Calculated properties

At the transition-state theory on optB88-vdW//r2SCAN+rVV10 (no better than guessing on published processes) level, the initial uptake of MoCl5 after the inhibitor 3-hexyne (100 Pa; a full layer wherever it stays) on clean Mo(110) vs. SiOCH modelled as methylated a-SiO2 with 2.8 Si-CH3/nm² and 1.4 OH/nm² (precursor at 10 Pa) (remark: r2SCAN+rVV10 missed its lab check on sticking probabilities; first steps on ideal surfaces, not a film's selectivity; one patch of a glass that a learned potential made; the limits are for a further step that takes 1 s or no time; the slab may have a lower form; this approach missed its lab check on selectivity; uptake on Mo(110) is rough) shows a lower limit of log10 of the uptake rate on Mo(110) over that on SiOCH (400 °C) of -1.7, a lower limit of log10 of the uptake rate on Mo(110) over that on SiOCH (550 °C) of -3.8, a upper limit of log10 of the uptake rate on Mo(110) over that on SiOCH (400 °C) of 2.8 and a upper limit of log10 of the uptake rate on Mo(110) over that on SiOCH (550 °C) of 2.8.
At the ωB97M-V//ωB97X-D3(BJ) level, gaseous IrCl2Br (name: bromodichloroiridium) shows a Ir 5d share of the orbital emptied by vertical ionization of 62 %, a Br 4p share of the orbital emptied by vertical ionization of 33 %, a Cl 3p share of the orbital emptied by vertical ionization of 5 % and a root-mean-square radius of the orbital emptied by vertical ionization of 1.7 Å.
According to transition-state theory on rev-vdW-DF2//r2SCAN+rVV10, the reaction O-H* + Ru(EtCp)2 → O-Ru(EtCp)* + EtCpH (Ru(EtCp)2 = bis(ethylcyclopentadienyl)ruthenium) at a full inhibitor layer of bis(dimethylamino)dimethylsilane (bound by SiMe2(NMe2)2 + H* → SiC4H12N* + C2H7N; 2.0 per nm²), less one molecule per cell, on amorphous TiO2 surface bearing 4.1 OH groups per nm² (1.46 nm² cell, gas at 10 Pa) (remark: not checked against measurements; one patch of a glass that a learned potential made; with estimated vibrations) has a Arrhenius activation energy of desorption of the gaseous product (250 °C) of 1.36 eV and a log10 of the rate constant of desorption of the gaseous product in s⁻¹ (250 °C) of 5.1.
At the rev-vdW-DF2 level, the reaction SiCl4* → SiCl3* + Cl* on Si-terminated tetragonal MoSi2(112) (remark: this method missed its lab check) shows an activation barrier from the adsorbed reactant of 0.82 eV and an energy of the transition state relative to the gas-phase reactant of 0.41 eV.
At the TASK on r2SCAN geometries level, SnO2 (P42/mnm) doped on the Sn site at an atomic ratio Mo/(Mo+Sn) of 6.25% (1.7×10²¹ cm⁻³) (periodic array of neutral dopants, at the undoped r2SCAN lattice, no spin-orbit coupling) (remark: not checked against measurements) shows a mean energy of the minority-spin Mo d level in the conduction band (above the valence band edge) of 4.73 eV, a bottom of the minority-spin Mo d level in the conduction band (above the valence band edge) of 4.34 eV, a top of the minority-spin Mo d level in the conduction band (above the valence band edge) of 5.49 eV, a filling of the minority-spin Mo d level in the conduction band of 0.0 % and a share on Mo of the minority-spin Mo d level in the conduction band of 70 %.
According to r2SCAN+rVV10, Ca and Hf co-doped wurtzite GaN (16.7% and 16.7% of cation sites, respectively) (stress-free, one quasi-random Ga32Ca8Hf8N48 cell) (remark: not checked against measurements) has a lattice constant a of 3.348 Å and a lattice constant c of 5.286 Å.
According to HSE06 hybrid DFT, Ce-doped t-ZrO2 (P42/nmc, 12.5% Ce on cation sites) (stress-free, one quasi-random Zr28Ce4O64 cell) (remark: the same calculation in r2SCAN+rVV10 missed its lab check) has a mean static permittivity (at fixed strain) of 51.1, a lowest principal static permittivity (at fixed strain) of 20.4, a middle principal static permittivity (at fixed strain) of 64.6 and a highest principal static permittivity (at fixed strain) of 68.3.
According to PBE0-D3(BJ)//ωB97X-D3(BJ), dissociative electron attachment to gas-phase SeOCl2 yielding SeOCl⁻ + Cl (remark: not checked against measurements; a ground state's spin is unsure) has a thermochemical threshold energy at 0 K of 0.17 eV.
According to r2SCAN meta-GGA, near-interface oxygen vacancy in a-HfO2/a-InGa3Zn2O8 (0.1 Å into the amorphous HfO2 from interface 2, at a site bonded to 2 Hf + 1 In + 1 Zn, Fermi level at the VBM of amorphous InGa3Zn2O8, against O2 molecules) (remark: one site in one model; not checked against measurements) has a formation energy (charge 0) of 4.16 eV.
At the RPBE level, carbon at the Σ11 [1-10](113) symmetrical tilt grain boundary in body-centered cubic molybdenum (1.01 solute atoms per nm²) (remark: the same calculation in r2SCAN missed its lab check) shows a segregation energy from its most stable site in bulk Mo (negative if bound) (most stable site) of -2.78 eV.
At the rev-vdW-DF2//r2SCAN+rVV10 level, the reaction CH3* → CH2* + H* (decomposition of an adsorbed fragment; the group's H moves to a surface Si atom that is two bonds from its site) at two neighbouring top atoms (Si-CH3 and bare Si) on 4H-SiC(0001) with H on all other sites (0.98 nm² cell) (remark: r2SCAN+rVV10 missed its lab check on barriers) shows an activation barrier of 1.30 eV and a reverse barrier of 0.66 eV.
At the HSE06 on r2SCAN+rVV10 geometries level, Al in place of Hf paired with a vacancy of O at the head-to-tail 90° domain wall on (011) in polar orthorhombic (Pca21) HfO2 (a twin that exchanges b and c, by the operation (a,c,b), charge +1, defect at (0, 0, 0) and (0.25, -0.25, -0.25) of the non-polar parent's cell, 3-fold O site, one defect per 74 Å² of wall) (remark: not checked against measurements; the periodic cell distorts the wall's potential step; uncorrected for its images' field, which can attract the wall) shows a size of its energy difference between the two domains of 0.001 eV.
According to LAK on r2SCAN geometries, a Zn atom (bonded to 4 O at 1.87 to 2.04 Å) in non-crystalline InGaZnO4 (defect-free, quenched sample 7) (remark: such values missed their lab check; a learned potential made the glass) has a quadrupole coupling C_Q of ⁶⁷Zn of -24.3 MHz.
According to r2SCAN+rVV10, one Bi adatom on free-standing 1L 1H-MoS2 with one substitutional Nb (Nb_Mo) (where it lands) has a Bader charge of Bi of 0.59 e, a Hirshfeld moment of Bi of 1.74 μB, a net spin moment of 2 μB and a shortest Bi-S distance of 2.55 Å.
At the LAK on r2SCAN geometries level, an O atom (bonded to 3 Ga; 3.98 Å from the defect) at an O vacancy holding one H (charge +1; as H on metal; the missing O was bonded to 3 Ga; nearest metals Ga at 1.7 Å, Ga at 2.0 Å, Ga at 2.0 Å, Ga at 2.9 Å and Ga at 3.1 Å) in amorphous Ga2O3 (remark: such values missed their lab check; a learned potential made the glass) shows a quadrupole coupling C_Q of ¹⁷O of 7.16 MHz.
According to rev-vdW-DF2, solid In(C9H11F6N2O)(Me)2 (C9H11F6N2O has SMILES CN(C)CCN=C(C=C([O-])C(F)(F)F)C(F)(F)F) (molecular crystal, space group P21/c, 4 formula units per primitive cell, an ordered model of a disordered crystal) (remark: this method missed its lab check on differences between like compounds) has a change in zero-point energy on sublimation of -4.1 kJ/mol.
According to PBE0-D3(BJ)//ωB97X-D3(BJ), the gas-phase dissociative electron attachment e⁻ + RhBr(CO)3 → Rh(CO)3⁻ + Br (remark: not checked against measurements) has a thermochemical threshold energy at 0 K of 0.87 eV.
At the ωB97M-V//ωB97X-D3(BJ) level, the gas-phase dissociation SiMe(SiH3) → Si(SiH3) + CH3 (remark: not checked against measurements) shows a bond dissociation energy at 0 K of 3.12 eV.
According to HSE06 hybrid DFT, a vacancy of Al next to a vacancy of As in zinc-blende AlAs (F-43m) (in its lowest form at each charge) (remark: it may have changed its form; not checked against measurements) has a change in formation energy at -2% biaxial strain in the (001) plane in the most favourable orientation (charge +1, Fermi level at the valence band top) of -61 meV.
At the r2SCAN+rVV10 level, the reaction Si-O + NH3 → Si-NH2 + H-O of one molecule with one Si-O bond in glassy Si2N2O (at one 1.64 Å bond picked as typical, with the attacked Si bonded to 1 O and 3 N, and the leaving O to 2 Si at an angle of 114° to the bond) (remark: not checked against measurements; a learned potential made the glass; other bonds change too) shows an energy of the molecule beside the bond before it reacts (relative to the free gas and the empty glass) of 0.35 eV.
According to LAK on r2SCAN geometries, an In atom (bonded to 5 O; to 6 O without the defect; 2.20 Å from the defect) at an O vacancy (charge 0; the missing O was bonded to 2 In and 1 Zn; nearest metals In at 1.7 Å, Zn at 2.0 Å, In at 2.2 Å, In at 3.1 Å and Zn at 3.8 Å) in In-Zn-O in the amorphous phase (In:Zn at. ratio 1:1) (remark: such values missed their lab check, which had only other elements; a learned potential made the glass) has a quadrupole coupling C_Q of ¹¹⁵In of 253 MHz.
At the HSE06-D3(BJ)//r2SCAN+rVV10 level, the reaction [C2H5O]* + Ru(EtCp)2 → EtCp* + [C2H5O]Ru(EtCp) (Ru(EtCp)2 = bis(ethylcyclopentadienyl)ruthenium) at a full inhibitor layer of ethanol (bound by EtOH + OH* → C2H5O* + H2O; 5.4 per nm²), less one molecule per cell, on amorphous Al2O3 surface bearing 7.2 OH groups per nm² (1.11 nm² cell) (remark: not checked against measurements; one patch of a glass that a learned potential made; the slab has a lower form) shows a reaction energy (from the separated reactants to the separated products) of 3.81 eV.
According to HSE06 on r2SCAN+rVV10 geometries, the 180° domain wall on (010) in polar orthorhombic (Pca21) HfO2 (with the tetragonal pattern kept and the polar layers shifted by half a cell) (remark: not checked against measurements) has a wall energy of 348.4 mJ/m² and a barrier for the whole wall to move one step (with oxygen staying in its cation tetrahedron) of 29.8 mJ/m².
At the HSE06 + Boltzmann transport with a constant mean free path level, C15 SrAl2 (r2SCAN structure) (remark: the same calculation in r2SCAN missed its lab check) shows an ordinary weak-field Hall coefficient at 295 K (negative if electron-like) of 3.95 ×10⁻¹⁰ m³/C.
At the CCSD(T)//ωB97X-D3(BJ) level, the gas-phase dissociative electron attachment e⁻ + As(SH)2 → As(SH) + SH⁻ (remark: not checked against measurements) shows a thermochemical threshold energy at 0 K of 0.22 eV.
At the ωB97X-D3(BJ) level, gaseous HfBr(NMe2)2 (name: bromobis(dimethylamido)hafnium) shows a Hf-Br distance of 2.534 Å, a Hf-N distance (center to ligand) of 2.014 Å, a Br-Hf-N angle of 121 degrees and a N-Hf-N angle of 118 degrees.
According to PBE0-D3(BJ)/SMD//B3LYP-D4, Si–O bond cleavage in Si(OH)3-OSiH3 (a cluster model of SiO2) by NH3 in aqueous solution (3 further explicit waters, etchant at 1 mol/L, associative path) (remark: this method missed its lab check) has a Gibbs energy barrier at 25 °C (largest rise from the reactants or any minimum reached first) of 107.9 kJ/mol and a log10 of the Eyring rate per bond in s⁻¹ (25 °C, 1 mol/L of etchant) of -6.1.
At the r2SCAN+rVV10 level, the reconstructed fluorinated monoclinic ZrO2(-111) surface bearing F, after replacement of 2.3 O atoms per nm² with 2 F each (1.33 nm² cell) (remark: a rebuilt layer, which a real surface needn't reach) shows a highest occupied level of the slab's upper half (relative to vacuum) of -9.14 eV and a lowest unoccupied level of the slab's upper half (relative to vacuum) of -4.26 eV.
According to PBE0-D3(BJ), the gas-phase reaction InMe2(SH) → InMe2 + SH (remark: not checked against measurements) has a bond dissociation enthalpy at 298 K of 330.2 kJ/mol and a reaction entropy at 298 K and 1 bar of 145 J/(mol K).
According to ωB97X-D3(BJ), the gas-phase formation of Rh(C2H5)(PF3)2 and Zn(C2H5)Cl from RhCl(PF3)2 and Zn(C2H5)2 via ligand exchange has an activation entropy at 298 K and 1 bar (from separated reactants, singlet path) of -214.6 J/(mol K) and a zero-point contribution to the activation enthalpy (from separated reactants, singlet path) of 3.2 kJ/mol.
According to r2SCAN meta-GGA, O_{i}–H_{i} in β-silicon nitride (net spin 1 μB at charge -2 and 0 μB at charge -3, in a metastable form at charge -2) (remark: one charge is never the lowest (negative U); the pair isn't bound at some charges; such values missed their lab check) has a relaxation energy (charge -2, from the geometry of charge -3) of 0.97 eV, a Huang Rhys factor (charge -2, from the geometry of charge -3) of 15, an effective phonon energy (charge -2, along the -2/-3 configuration coordinate) of 56 meV, a relaxation energy (charge -3, from the geometry of charge -2) of 1.64 eV, a Huang Rhys factor (charge -3, from the geometry of charge -2) of 21 and an effective phonon energy (charge -3, along the -2/-3 configuration coordinate) of 75 meV.
According to LAK on r2SCAN geometries, a Zn atom (bonded to 5 O; 3.31 Å from the defect) at an O vacancy holding two H (charge 0; as two H on metals; the missing O was bonded to 2 Ga and 2 Zn; nearest metals Ga at 1.9 Å, Zn at 2.3 Å, Zn at 2.7 Å, Zn at 3.0 Å and Ga at 3.0 Å) in Ga-Zn-O in the amorphous phase (Ga:Zn at. ratio 1:1) (remark: such values missed their lab check; a learned potential made the glass) has a quadrupole coupling C_Q of ⁶⁷Zn of -13.8 MHz.